Simulation summary

Cd<sub>2</sub>HgSeTe<sub>2</sub> [No. 156] / WC / formation enthalpy: -0.31 eV per atom
lead titanium oxide [No. 38] / GGA-PBEsol / calculated E<sub>g</sub> (direct): 2.493 eV
Zr5TiN6 [Pmmm], -2% biaxial strain in the (001) plane / r²SCAN / unit cell dimension a: 3.141 Å / lattice parameter b: 4.452 Å / lattice parameter c: 9.765 Å / mass per unit volume: 7.150 g/cm^3 / mean NN distance: 2.219 Å / shortest Zr–neighbor distance in the first coordination shell: 2.226 Å
Ti<sub>2</sub>Pt<sub>2</sub>SiGe [No. 115], uniaxial [100] strain of -2.4% / GGA-PBE / mean atomic volume: 17.4 Å³/atom
boron nitride [No. 187], +2.25% [1-100]/[0001] shear strain / vdW-DF-cx / E(ε) − E(0): 0.117 meV atom⁻¹ / shear stress component: 0.207 GPa
TiSeTe [No. 156] / PBE+D3(BJ) / incompressibility: 39 GPa
4H-germanium / GFN1-xTB (tight binding) (remark: without LO-TO splitting) / highest phonon wavenumber at q = 0 (without LO–TO splitting): 228 cm⁻¹ [expt.: Ge (diamond type, Fd-3m): highest zone-centre phonon 301 cm⁻¹ (Raman scattering)]
rhombohedral barium titanium oxide / HSE / calculated band gap: 4.01 eV [expt.: BaTiO3 (P4mm): band gap 3.2 eV (undoped)]
CdSc<sub>2</sub>SnO<sub>6</sub> [No. 187] / DFT-LDA / mean atomic volume: 12.8 Å³/atom
VSnS4 [Cmmm] / GGA-PBE / magnetic moment: 0.18 μB per atom
HfZrTi<sub>2</sub>O<sub>8</sub> [No. 6], uniaxial [010] strain of +1.5% / GGA-PBEsol / mean atomic volume: 10.7 Å³/atom
In3NAsSb [P3m1] / PET-MAD-S 1.6 (machine-learned potential) / incompressibility: 60 GPa